DFT results

According to DFT-PBEsol, wurtzite CdSe (uniaxial strain ε = +1% along [0001]) has a lowest optical-branch frequency at the BZ center (negative for an imaginary mode) of 33.72 cm⁻¹. At the DFT-PBEsol level, Ti4CN3 in Pm-3m (at 5 GPa) shows a lowest optical-branch frequency at the BZ center (negative for an imaginary mode) of 284.6 cm⁻¹. At the MACE-MPA-0 (machine-learned potential) level, tetragonal TiBaO3 (uniaxial strain ε = +1% along [001]) shows a lowest optical-branch frequency at the BZ center (negative for an imaginary mode) of -135.1 cm⁻¹. According to SevenNet-0 (machine-learned potential), Zn3S2Se in #156 (at 1.5 GPa) has a lowest optical-branch frequency at the BZ center (negative for an imaginary mode) of 58.70 cm⁻¹. At the optB88-vdW level, In2SeS in #160 (ε_biax = +0.75% in the (0001) plane) shows a lowest optical-branch frequency at the BZ center (negative for an imaginary mode) of 41.41 cm⁻¹. According to r2SCAN+D3(BJ), cubic La2O3 in #206 has a lowest optical-branch frequency at the BZ center (negative for an imaginary mode) of 74.68 cm⁻¹. According to DFT-r2SCAN, Se in #152 (remark: doubtful: it relaxed to a cell whose proportions differ from the given one's by over 8%) has a lowest optical-branch frequency at the BZ center (negative for an imaginary mode) of 93.15 cm⁻¹. At the DFT-PBE level, HfSr2GeO6 in #225 shows a lowest optical-branch frequency at the BZ center (negative for an imaginary mode) of -94.10 cm⁻¹, a mean electronic dielectric constant ε_∞ of 4.308, a long-wavelength index of refraction (isotropic average) of 2.075 and a n_e − n_o of 0.000. According to DFT-PBEsol, ScBiO3 in #99 (at 12 GPa) has a lowest optical-branch frequency at the BZ center (negative for an imaginary mode) of -97.06 cm⁻¹. At the PET-OMAD-S (machine-learned potential) level, Zn3BeS4 in #156 shows a lowest optical-branch frequency at the BZ center (negative for an imaginary mode) of 58.96 cm⁻¹. According to DFT-PBE, GeSi3O8 in #12 has a lowest optical-branch frequency at the BZ center (negative for an imaginary mode) of 205.8 cm⁻¹. At the DFT-PBE level, GaIn3P4 in #215 shows a lowest optical-branch frequency at the BZ center (negative for an imaginary mode) of 66.64 cm⁻¹. At the DFT-PBE level, CoTiSi in #189 (ε_biax = +1% in the (0001) plane) shows a lowest optical-branch frequency at the BZ center (negative for an imaginary mode) of 93.51 cm⁻¹. At the PET-OMat-S (machine-learned potential) level, Ni2AgTe4 in Fd-3m shows a lowest optical-branch frequency at the BZ center (negative for an imaginary mode) of 59.55 cm⁻¹. At the PET-MAD-S 1.6 (machine-learned potential) level, Na2LiScF6 in Fm-3m shows a lowest optical-branch frequency at the BZ center (negative for an imaginary mode) of -132.9 cm⁻¹. At the DFT-PBE level, InSc3N4 in #12 (at 4.5 GPa) shows a lowest optical-branch frequency at the BZ center (negative for an imaginary mode) of 135.5 cm⁻¹, a mean electronic dielectric constant ε_∞ of 9.611 and a long-wavelength index of refraction (isotropic average) of 3.100.